{"formula": "KV(SO4)2", "sg": "C2/m", "case": "at 300 K", "xc": "r²SCAN+U", "frequency below which heat is carried (50%) [cm-1]": 95}
{"formula": "SnO(SO₄)", "sg": "C2/c", "case": "at a temperature of 300 K", "xc": "DFT (r2SCAN)", "frequency below which heat is carried (50%) [cm-1]": 66, "frequency below which heat is carried (90%) [cm-1]": 230}
{"formula": "SrB5O7F3", "sg": "Cmc21", "case": "at 300 K", "xc": "DFT (r2SCAN)", "frequency below which heat is carried (90%) [cm-1]": 500}
{"formula": "scheelite-type NaTcO4", "sg": "I41/a", "case": "at 300 K", "xc": "DFT (r2SCAN)", "frequency below which heat is carried (50%) [cm-1]": 64, "frequency below which heat is carried (90%) [cm-1]": 909}